DFT results

Crystal; System; Theory; Remark; Result
a-SiO2 with a surface Si-CH3 concentration of 4.1 × 10¹⁴ cm⁻²; etch step (*O)2Si(CH3)2 + H2O(g) → (*O)2Si(CH3)(OH) + CH4(g) (H2O replacing CH3), fourfold-coordinated Si, initially 1.64/1.65 Å from its O neighbors and 1.84/1.85 Å from its C neighbors, 1.85 Å bond dissociates, 1.45 nm² simulation cell; HSE06-D3(BJ)//r2SCAN+rVV10 with a CCSD(T) cluster correction; "not checked against measurements; a better way to the gas may need less; may include the release of crowding strain; one patch of a glass that a learned potential made; one site of one small amorphous model"; E_des of the gaseous product 0.28 eV
Si(100)-(2×1), with one H on each dimer atom; reaction Mo(C6H6)2 → Mo(C6H6)* + C6H6, 1.18 nm² cell; HSE06-D3(BJ)//r2SCAN+rVV10 with a ωB97M-V cluster correction; "not checked against measurements; other bonds change too"; energy of desorption of the volatile product 0.47 eV